DFT results

We ran PBEsol+DMFT at 600 K with no U on the anions on DyMnO3 in P63cm (remark: 4f levels left out) and found that its optical absorption edge of the insulator at α = 5 μm⁻¹ from dynamical mean-field theory is 2.7 eV, its optical absorption coefficient α at λ = 633 nm (DMFT) is 2.8 per μm, its DMFT reflectance at 633 nm is 15 %, its energy gap of the paramagnetic state in the DFT+DMFT calculation of optical properties is 0.6 eV and its solar absorptance α_s of the 200 nm insulating film (DMFT) is 49 %.